Computed values

We ran LAK on r2SCAN geometries on an O atom (bonded to 3 Ga at 1.81 to 1.88 Å) in amorphous In-Ga-O with In:Ga = 1:5 (pristine structure from quench run 8) (remark: such values missed their lab check; a learned potential made the glass) and found that its C_Q (e²qQ/h) of ¹⁷O is 5.50 MHz.
We ran HSE06 on r2SCAN geometries on an O atom (bonded to 3 In and 1 Zn; 2.82 Å from the defect) at an O vacancy holding two H (charge +2; as one H on metal and a hydroxyl; the missing O was bonded to 3 In and 1 Zn; nearest metals Zn at 1.9 Å, In at 2.1 Å, In at 2.2 Å, Ga at 3.7 Å and In at 3.8 Å) in a-In–Ga–Zn–O with cation ratio In:Ga:Zn = 2:1:2 (remark: such values missed their lab check; a learned potential made the glass) and found that its C_Q (e²qQ/h) of ¹⁷O is -3.53 MHz.
When an O atom (bonded to 3 In and 1 Ga; 2.78 Å from the defect) at an O vacancy with one H 4.4 Å away (charge +1; as H on metal; the missing O was bonded to 1 In and 2 Ga; the metals nearest to the vacant site are Ga at 2.1 Å, Ga at 2.5 Å, In at 2.7 Å, In at 3.1 Å and Ga at 3.2 Å) in amorphous In-Ga-O with In:Ga = 2:1 is calculated with HSE06 on r2SCAN geometries (remark: such values missed their lab check; a learned potential made the glass), the C_Q (e²qQ/h) of ¹⁷O is 2.68 MHz.
When an O atom (bonded to 1 Ga and 2 Zn at 1.84 to 1.95 Å) in amorphous Ga-Zn-O with Ga:Zn = 1:1 (pristine structure from quench run 5) is calculated with r2SCAN with semicore states (remark: such values missed their lab check; a learned potential made the glass), the C_Q (e²qQ/h) of ¹⁷O is 5.34 MHz.
We ran LAK on r2SCAN geometries on an O atom (bonded to 3 Ga at 1.85 to 2.09 Å) (the lower in coupling of 2 such) in a-In–Ga–Zn–O with cation ratio In:Ga:Zn = 1:4:1 (pristine structure from quench run 8) (remark: such values missed their lab check; a learned potential made the glass) and found that its C_Q (e²qQ/h) of ¹⁷O is 3.71 MHz.
We ran r²SCAN on an O atom (bonded to 1 In, 2 Ga and 1 Zn; to 1 In and 3 Ga without the defect; 2.70 Å from the defect) at interstitial H (charge -1; as a hydroxyl; nearest metals In at 2.6 Å, Ga at 2.8 Å, In at 2.9 Å, Ga at 3.0 Å and In at 3.1 Å) in a-In–Ga–Zn–O with cation ratio In:Ga:Zn = 2:3:1 (remark: such values missed their lab check; a learned potential made the glass; metals trap two of the electrons, and in HSE06 such forms are almost never as stable as charge +1; includes a lasting rearrangement of the glass) and found that its C_Q (e²qQ/h) of ¹⁷O is 5.63 MHz and its electric field gradient asymmetry parameter is 0.49.
We ran LAK on r2SCAN geometries on an O atom (bonded to 2 Ga and 1 Zn at 1.81 to 2.05 Å) in amorphous Ga-Zn-O with Ga:Zn = 2:1 (pristine structure from quench run 6) (remark: such values missed their lab check; a learned potential made the glass) and found that its C_Q (e²qQ/h) of ¹⁷O is 4.04 MHz.
We ran LAK on r2SCAN geometries on an O atom (bonded to 1 In and 2 Ga; 2.86 Å from the defect) at an O vacancy (charge +2; the missing O was bonded to 2 In and 1 Ga; nearest metals In at 2.5 Å, Ga at 2.6 Å, In at 2.6 Å, In at 3.2 Å and In at 3.5 Å) in amorphous In-Ga-Zn oxide (In:Ga:Zn = 4:1:1) (remark: such values missed their lab check; a learned potential made the glass; the sign means little, as η is near 1) and found that its C_Q (e²qQ/h) of ¹⁷O is -2.80 MHz.
When an O atom (bonded to 3 In and 1 Zn at 2.00 to 2.31 Å) in amorphous In-Zn-O with In:Zn = 1:1 (pristine structure from quench run 7) is calculated with r2SCAN with semicore states (remark: such values missed their lab check; a learned potential made the glass), the C_Q (e²qQ/h) of ¹⁷O is 2.80 MHz.
We ran HSE06 on r2SCAN geometries on an O atom (of a hydroxyl; neighbours Zn at 2.10 Å (which has 5 O), In at 2.16 Å (6 O), In at 2.23 Å (5 O); H at 0.977 Å; 0.98 Å from the defect) at interstitial H (charge +1; as a hydroxyl; nearest metals Zn at 2.4 Å, Zn at 2.5 Å, Zn at 2.5 Å, In at 2.6 Å and In at 2.7 Å) in amorphous In-Ga-Zn oxide (In:Ga:Zn = 5:1:3) (remark: such values missed their lab check; a learned potential made the glass; the structure isn't a minimum in HSE06; includes a lasting rearrangement of the glass) and found that its C_Q (e²qQ/h) of ¹⁷O is -5.99 MHz and its electric field gradient asymmetry parameter is 0.30.
We ran r²SCAN on an O atom (bonded to 2 In and 2 Zn; 2.90 Å from the defect) at an O vacancy (charge 0; the missing O was bonded to 2 In and 1 Zn; nearest metals In at 1.5 Å, In at 1.9 Å, Zn at 2.1 Å, Zn at 3.6 Å and In at 3.6 Å) in amorphous In-Zn oxide (In:Zn = 2:1) (remark: such values missed their lab check; a learned potential made the glass; includes a lasting rearrangement of the glass) and found that its C_Q (e²qQ/h) of ¹⁷O is 1.42 MHz and its electric field gradient asymmetry parameter is 0.67.
When an O atom (bonded to 2 In and 1 Ga; 3.15 Å from the defect) at an O vacancy holding one H (charge -1; as H on metal; the missing O was bonded to 3 In and 1 Ga; nearest metals Ga at 1.5 Å, In at 2.4 Å, In at 2.4 Å, In at 2.5 Å and Ga at 3.6 Å) in amorphous In-Ga-O with In:Ga = 1:1 is calculated with LAK on r2SCAN geometries (remark: such values missed their lab check; a learned potential made the glass; it may ionize in a larger cell; metals trap two of the electrons, and in HSE06 such forms are almost never as stable as charge +1), the C_Q (e²qQ/h) of ¹⁷O is 5.38 MHz.
We ran r2SCAN with semicore states on an O atom (bonded to 3 Ga at 1.86 to 2.03 Å) in a-Ga2O3 (pristine structure from quench run 6) (remark: such values missed their lab check; a learned potential made the glass) and found that its C_Q (e²qQ/h) of ¹⁷O is 4.04 MHz.
When an O atom (bonded to 4 Zn; 3.21 Å from the defect) at interstitial H (charge +1; as a hydroxyl; nearest metals Zn at 2.4 Å, Zn at 2.5 Å, Zn at 2.5 Å, Zn at 2.6 Å and Zn at 2.6 Å) in amorphous In-Zn-O with In:Zn = 1:5 is calculated with LAK on r2SCAN geometries (remark: such values missed their lab check; a learned potential made the glass; includes a lasting rearrangement of the glass; the sign means little, as η is near 1), the C_Q (e²qQ/h) of ¹⁷O is 2.27 MHz.
When an O atom (neighbours Ga at 1.88 Å (which has 4 O), Zn at 1.99 Å (4 O), Zn at 2.08 Å (5 O), Zn at 2.20 Å (4 O); 2.79 Å from the defect) at an O vacancy (charge 0; the missing O was bonded to 2 In and 2 Zn; nearest metals Zn at 1.4 Å, In at 1.8 Å, Zn at 2.3 Å, In at 3.1 Å and Zn at 3.2 Å) in a-In–Ga–Zn–O with cation ratio In:Ga:Zn = 1:3:2 is calculated with LAK on r2SCAN geometries (remark: such values missed their lab check; a learned potential made the glass), the C_Q (e²qQ/h) of ¹⁷O is 3.57 MHz and the electric field gradient asymmetry parameter is 0.60.
When an O atom (bonded to 2 In and 1 Zn; to 3 In and 1 Zn without the defect; 3.68 Å from the defect) at interstitial H (charge +1; as a hydroxyl; nearest metals Zn at 2.5 Å, Zn at 2.5 Å, In at 2.7 Å, In at 2.7 Å and In at 2.8 Å) in amorphous In-Zn-O with In:Zn = 5:1 is calculated with r²SCAN (remark: such values missed their lab check; a learned potential made the glass), the C_Q (e²qQ/h) of ¹⁷O is -2.57 MHz and the electric field gradient asymmetry parameter is 0.81.
When an O atom (bonded to 2 Ga and 1 Zn; 3.16 Å from the defect) at an O vacancy holding one H (charge +1; as H on metal; the missing O was bonded to 1 Ga and 3 Zn; nearest metals Ga at 1.8 Å, Zn at 2.0 Å, Zn at 2.3 Å, Zn at 3.1 Å and Ga at 3.4 Å) in amorphous Ga-Zn oxide (Ga:Zn = 1:2) is calculated with r²SCAN (remark: such values missed their lab check; a learned potential made the glass; includes a lasting rearrangement of the glass), the C_Q (e²qQ/h) of ¹⁷O is 5.39 MHz and the electric field gradient asymmetry parameter is 0.50.
When an O atom (bonded to 1 Ga and 3 Zn at 1.87 to 2.08 Å) in amorphous Ga-Zn-O with Ga:Zn = 1:5 (pristine structure from quench run 6) is calculated with r2SCAN with semicore states (remark: such values missed their lab check; a learned potential made the glass), the C_Q (e²qQ/h) of ¹⁷O is -2.88 MHz.
We ran HSE06 on r2SCAN geometries on an O atom (bonded to 3 Ga; 3.23 Å from the defect) at interstitial H (charge +1; as a hydroxyl; nearest metals Ga at 2.6 Å, Ga at 2.6 Å, Ga at 2.7 Å, Ga at 3.1 Å and In at 3.3 Å) in amorphous In-Ga-O with In:Ga = 1:2 (remark: such values missed their lab check; a learned potential made the glass; includes a lasting rearrangement of the glass) and found that its C_Q (e²qQ/h) of ¹⁷O is 5.40 MHz.
We ran HSE06 on r2SCAN geometries on an O atom (bonded to 2 In and 2 Zn; 3.44 Å from the defect) at an O vacancy (charge +2; the missing O was bonded to 1 In and 3 Zn; nearest metals Zn at 1.8 Å, Zn at 2.0 Å, Zn at 2.2 Å, In at 2.4 Å and Ga at 3.5 Å) in a-In–Ga–Zn–O with cation ratio In:Ga:Zn = 1:1:4 (remark: such values missed their lab check; a learned potential made the glass) and found that its C_Q (e²qQ/h) of ¹⁷O is -2.07 MHz.
When an O atom (bonded to 3 Ga; to 4 Ga without the defect; 1.37 Å from the defect) at an O vacancy with one H 3.9 Å away (charge +1; as H on metal; the missing O was bonded to 3 Ga; the metals nearest to the vacant site are Ga at 1.8 Å, Ga at 2.1 Å, Ga at 2.4 Å, Ga at 2.9 Å and Ga at 3.2 Å) in amorphous Ga-Zn-O with Ga:Zn = 5:1 is calculated with LAK on r2SCAN geometries (remark: such values missed their lab check; a learned potential made the glass), the C_Q (e²qQ/h) of ¹⁷O is 5.09 MHz.
We ran HSE06 on r2SCAN geometries on an O atom (bonded to 2 In and 2 Ga; 3.37 Å from the defect) at interstitial H (charge +1; as a hydroxyl; nearest metals Zn at 2.2 Å, Zn at 2.6 Å, Ga at 2.7 Å, Ga at 2.8 Å and In at 2.9 Å) in a-In–Ga–Zn–O with cation ratio In:Ga:Zn = 1:2:1 (remark: such values missed their lab check; a learned potential made the glass) and found that its C_Q (e²qQ/h) of ¹⁷O is -2.74 MHz.
When an O atom (bonded to 5 Zn; 2.97 Å from the defect) at an O vacancy (charge +2; the missing O was bonded to 1 In and 2 Zn; nearest metals Zn at 2.2 Å, In at 2.2 Å, Zn at 2.2 Å, Zn at 2.5 Å and Zn at 2.8 Å) in amorphous In-Zn-O with In:Zn = 1:3 is calculated with LAK on r2SCAN geometries (remark: such values missed their lab check; a learned potential made the glass), the C_Q (e²qQ/h) of ¹⁷O is -1.76 MHz.
When an O atom (bonded to 2 In and 1 Ga; 2.75 Å from the defect) at interstitial H (charge -1; as a hydroxyl; nearest metals In at 2.6 Å, Zn at 2.6 Å, In at 2.7 Å, Ga at 2.8 Å and Ga at 3.0 Å) in amorphous In-Ga-Zn oxide (In:Ga:Zn = 3:2:1) is calculated with LAK on r2SCAN geometries (remark: such values missed their lab check; a learned potential made the glass; it may ionize in a larger cell; metals trap two of the electrons, and in HSE06 such forms are almost never as stable as charge +1), the C_Q (e²qQ/h) of ¹⁷O is 5.40 MHz.